Simulation summary

When a germanium dangling bond with three germanium neighbors after fluorine addition, close to the interface of Al₂O₃ with Ge(001) (0.3 Å into the Ge from interface 1, the upper (001) face of Ge against Al2O3) is calculated with HISS (remark: one site in one model; shallow levels aren't counted; a lower structure may be missing; the passivant also bonds to other atoms; includes a wider rearrangement of the stack), the most stable charge state over the full Ge bandgap is 0.00 e. When a Si dangling bond (backed by two O and one Ge) with added F near the interface of SiO2 on Ge(001) (1.1 Å into the amorphous SiO2 from interface 2) is calculated with HSE06 (remark: one site in one model; shallow levels aren't counted; a lower structure may be missing), the most stable charge state over the full Ge bandgap is 0.00 e.